According to PBEsol ΔSCF on r²SCAN+rVV10 geometries, an N atom (bonded to 5 Ta of the surface) of reacted NF3 (split into N (on Ta) and 3 × F (on Ta)) on uncovered (110) face of tantalum (adsorbate coverage of 0.81 per nm²) (remark: not checked against measurements; other products may be lower) has a N 1s BE shift from N with 3 bonded F neighbors in NF3 vapor (WF of the adsorbate-free surface added) of -11.66 eV.

At the level of a mean-field microkinetic model on rev-vdW-DF2 (worse than guessing on published processes), Ir thermal ALD on Ir(211) with a CpIr(CO)2–O2–H2 pulse sequence (doses: 10 Pa for 2 s then 100 Pa for 10 s then 100 Pa for 10 s, with 5 s purges) (remark: this model missed its lab check; every site acts as a step edge in the model; the precursor already loosens a ligand as it lands; the model has no sink for the precursor's carbon, so any that stays limits growth; no growth of Ir; that may be false, as this functional puts deposition too far uphill; a gap in growth may be false, as a full layer can jam in the model) shows a net Ir loading per cycle at T = 200 °C of 0.015 atoms/nm².

According to RPBE on r²SCAN geometries, Cr diffusion by exchange with a vacancy in cubic zirconium monocarbide (space group Fm-3m, No. 225) (Zr-site substitutional–vacancy pair, vacancy also on the Zr site) (remark: not checked against measurements) has a vacancy–solute binding energy, positive for attraction of 1.55 eV.

At the HISS level, a Si DB (Si_3 back-bonded) near SiO2/Si0.75Ge0.25(001), with Si0.75Ge0.25 strained to Si (0.8 Å into the Si0.75Ge0.25 from interface 2, total charge +1, reaction: Si-F → bare Si + F in a nearby bond) (remark: one path at one site in one model; the products have a lower arrangement; not checked against measurements) shows a final-state energy relative to the neutral passivated site and a hole at the Si0.75Ge0.25 valence-band maximum of 1.71 eV.

According to r²SCAN with half a core hole, an O atom (neighbours Zn at 2.02 Å (which has 4 O), In at 2.12 Å (5 O), In at 2.16 Å (5 O), Zn at 2.26 Å (4 O); 1.61 Å from the defect) at an O vacancy (charge +2; the missing O was bonded to 2 In and 2 Zn; nearest metals Zn at 2.1 Å, Zn at 2.2 Å, In at 2.3 Å, In at 2.8 Å and In at 3.3 Å) in amorphous InZnO_x (In/Zn = 1/1) (1 eV smearing, energy calibration from the experimental ZnO peak position) (remark: such values missed their lab check; a learned potential made the glass) has an E_onset (O K-edge, σ = 0.25 Mb) of 531.41 eV, an O K-edge XAS centroid (528–548 eV) of 538.09 eV and a X-ray energy at which the O K-edge absorption has its only peak of 536.0 eV.

According to (RPA+rSE)@PBEsol//r²SCAN+rVV10, the reaction OH(surface) + HF(g) → F(surface) + H2O(g) on surface obtained from hydroxylated MgO(111) (13.1 bridging OH per nm²) by 1.1 OH-to-F substitutions per nm² (cell area 0.92 nm²) (remark: not checked against measurements) has a cumulative average reaction energy up to this coverage, starting from zero of -0.93 eV.

According to r²SCAN molecular dynamics, the recoil ejection of S from the surface of clean Cu(110) surface after addition of 5.6 S/nm² (single trajectory, topmost S bonded to 5 Cu atoms of the slab and given 5.351 eV of kinetic energy along the outward normal, 0.72 nm² supercell, T = 0 K) has a ΔE_pot(t = 9.41 fs) of 0.74 eV, a ΔE_pot(t = 20.47 fs) of 2.24 eV, a ΔE_pot(t = 34.8 fs) of 3.65 eV, a ΔE_pot(t = 50.97 fs) of 4.23 eV, a ΔE_pot(t = 75.64 fs) of 4.68 eV and a ΔE_pot(t = 109.61 fs) of 4.83 eV.

According to transition-state theory on RPBE//r²SCAN+rVV10, the reaction SiH2Cl* → SiH2* + Cl* (decomposition of an adsorbed fragment; the group's Cl moves to a surface Ge atom that is bonded to its site, and its Si atom bonds to a surface Ge atom that is bonded to its site) at neighbouring atoms of two dimers in one row (Ge-SiH2Cl and Ge-Cl) on otherwise adsorbate-free Ge(001)-(2×1) (surface supercell of 2.56 nm²) (remark: r2SCAN+rVV10 missed its lab check on barriers; the reference surface relaxed to a lower form) has a log10 of the rate constant in s⁻¹ at 300 °C of 5.4, a log10 of the rate constant in s⁻¹ at 400 °C of 6.5 and a log10 of the rate constant in s⁻¹ at 500 °C of 7.2.

According to DFT-r2SCAN, Zn on Si's site in Si2CN4 (space group Aea2) (remark: this charge state isn't settled) has a distance between Zn and its nearest neighbor N in the +2 charge state of 1.83 Å, a displacement of Zn from the lattice site in charge state +2 of 1.52 Å, a distance between Zn and its nearest neighbor N in the -4 charge state of 1.94 Å and a displacement of Zn from the lattice site in charge state -4 of 0.17 Å.

At the PBEsol on r²SCAN geometries level, a vanadium substitutional on Ru in tetragonal Al3Ru2 (space group I4/mmm, No. 139) (remark: not checked against measurements) shows a V impurity formation energy, referenced to bulk V and bulk Ru of 1.45 eV.

At the optB88-vdW//rev-vdW-DF2 level, HCOOH* dissociation into HCO* and OH* on Mo(110) with 3.6 preadsorbed PF3 per nm² (A = 1.12 nm²) (remark: not checked against measurements) shows a ΔE_rxn (species adsorbed separately) of -1.54 eV.

At the r²SCAN+rVV10 level, the band of the bend of OH bonded to Si (mixed with the Si-O stretch of OH bonded to Si; 2 modes per cell) at the reacting site before the step O-H* + Hf(NEtMe)4 → O-Hf(NEtMe)3* + HNEtMe on silicon (100)-(2×1) surface with one OH group and one hydrogen atom per dimer and the groups lined up on one side of the row (simulation cell of 1.2 nm²) shows an ω_harm (intensity-weighted mean) of 900 1/cm and a harmonic frequency with H replaced by D of 660 1/cm.

According to rev-vdW-DF2, Al(N(CH3)3) adsorbed on Al/Cu-terminated θ-CuAl2(101) (remark: this method missed its lab check) has a formation energy referenced to solid Al and gas-phase CH4, NH3 and H2 of 1.49 eV.

At the r²SCAN+rVV10 on rescaled rev-vdW-DF2 geometries level, indiffusion of atomic boron at the silicon/titanium-terminated TiSi(210) surface (axes b < c < a, 1.0 B atoms/nm², from its most stable site on the surface to that up to 2.15 Å deep) (remark: not checked against measurements; the saddle leads to a state with a displaced host atom; not the effective barrier, as the route passes a lower minimum that would trap the atom) shows a saddle-point energy relative to the initial site, ZPE not included of 0.56 eV.

At the DFT-HSE06 level, a Si substitutional on Al paired with a Te substitutional on As in zinc-blende aluminum arsenide (minimum-energy configuration at every charge state) (remark: not checked against measurements) shows a relaxation volume of the defect with charge 0 of 7.5 Å^3, a rate of change of formation energy with (001) in-plane biaxial tensile strain at charge 0 of -37 meV/%, a minimum ∂E_form/∂ε over orientations, uniaxial tension along [110] with lateral relaxation, charge state 0 of -34 meV/% and a rate of change of the formation energy with uniaxial-stress tensile strain along [110], q = 0, highest value over orientations of -3 meV/%.

According to DFT-HSE06, an Y substitutional on Ge in tetragonal germanium oxide (charge 0, spin 1/2, about Cs symmetry, nucleus: Ge with 6 O at 1.79 to 1.93 Å, 1.93 Å from the atom with the most spin) (remark: the isotropic part lacks core polarization) has a ⁷³Ge principal hyperfine coupling constant of smallest magnitude of 6.77 MHz, a ⁷³Ge principal hyperfine coupling constant of intermediate magnitude of 7.21 MHz and a ⁷³Ge principal hyperfine coupling constant (largest in magnitude) of 7.66 MHz.

According to DFT-r2SCAN, a Zn atom (bonded to 4 O at 1.92 to 1.96 Å) in amorphous In-Ga-Zn oxide (In:Ga:Zn = 3:2:1) (defect-free, quenched sample 7) (remark: such values missed their lab check; a learned potential made the glass) has a ⁶⁷Zn quadrupole coupling C_Q (eQV_zz/h) of 7.9 MHz and a η (EFG) of 0.75.

At the HSE06 on r²SCAN geometries level, a Ga atom (bonded to 4 O; 3.42 Å from the defect) at an O vacancy (charge +2; the missing O was bonded to 1 In and 2 Ga; nearest metals Ga at 1.8 Å, Ga at 2.3 Å, In at 2.5 Å, In at 3.1 Å and In at 3.4 Å) in amorphous InGaO_x (In/Ga = 1/1) (remark: such values missed their lab check; a learned potential made the glass) shows a nuclear quadrupole coupling constant C_Q of ⁷¹Ga of 16.8 MHz.

At the transition-state theory on r²SCAN+rVV10 level, the reaction B2H6 → H* + B2H5* (dissociative adsorption) on adsorbate-free TiN(100) (surface supercell of 1.16 nm²) (remark: this method missed its lab check on barriers; a lower path may exist) shows a base-10 logarithm of the per-site rate (s⁻¹, per free site) of barrier crossing from the gas at 1 Torr and 100 °C of -10.6, a base-10 logarithm of the per-site rate (s⁻¹, per free site) of barrier crossing from the gas at 1 Torr and 200 °C of -8.0, a base-10 logarithm of the per-site rate (s⁻¹, per free site) of barrier crossing from the gas at 1 Torr and 300 °C of -6.2, a base-10 logarithm of the per-site rate (s⁻¹, per free site) of barrier crossing from the gas at 1 Torr and 400 °C of -4.9, a log10 of the rate coefficient in s⁻¹ for crossing the barrier out of the adsorbed state at 100 °C of -6.3 and a log10 of the rate coefficient in s⁻¹ for crossing the barrier out of the adsorbed state at 200 °C of -2.2.

At the DD-PBE0 on HSE06 geometries level, a Pd substitutional on Zn in wurtzite zinc(II) oxide (charge 0, spin 1, about Cs symmetry, nucleus: Zn with 4 O at 1.96 to 1.98 Å, 3.16 Å from the atom with the most spin, mean of 2 alike) shows a zinc-67 nuclear quadrupole coupling constant (NQCC) of -4.35 MHz and a ∫(ρ↑ − ρ↓) dV over the atom's Voronoi cell of 0.006 electrons.

According to G0W0@ωB97X-D3(BJ)//ωB97X-D3(BJ), gaseous Cu(CO) (name: carbonylcopper) (remark: not checked against measurements) has an ionization energy of occupied level 7, counted from the highest, degenerate levels grouped of 16.6 eV, an ionization energy of occupied level 8, counted from the highest, degenerate levels grouped of 19.6 eV and an ionization energy of occupied level 9, counted from the highest, degenerate levels grouped of 35.7 eV.

According to DD-r²SCAN, an Ag substitutional on Zn paired with a Cl substitutional on S in zinc-blende ZnS (space group F-43m, No. 216) (minimum-energy configuration at every charge state) (remark: not checked against measurements) has a (1+/0) defect level above the top of the valence band of 0.38 eV, a linear pressure coefficient of ε(+1/0) − E_VBM of -9 meV/GPa and a d(EC − ET)/dp, +1/0 level of 70 meV/GPa.

At the G0W0@ωB97X-D3(BJ)//ωB97X-D3(BJ) level, gaseous RuClBr2 (name: dibromochlororuthenium) (remark: not checked against measurements) shows an ionization energy of occupied level 19, counted from the highest, degenerate levels grouped of 14.4 eV, an ionization energy of occupied level 20, counted from the highest, degenerate levels grouped of 14.6 eV, an ionization energy of occupied level 21, counted from the highest, degenerate levels grouped of 24.3 eV, an ionization energy of occupied level 22, counted from the highest, degenerate levels grouped of 24.6 eV and an ionization energy of occupied level 23, counted from the highest, degenerate levels grouped of 25.0 eV.

At the HISS level, a Cu substitutional on Ti in tetragonal strontium titanium oxide (space group I4/mcm, No. 140) (total magnetic moment 1 μB for q = +2 and 0 μB for q = +1) (remark: depends on the cell's size; the host itself traps this carrier about as well; may include a distortion of the host itself; this method missed its lab check) shows a (2+/1+) defect level above the top of the valence band of 0.80 eV and a (2+/1+) defect level below the bottom of the conduction band of 3.26 eV.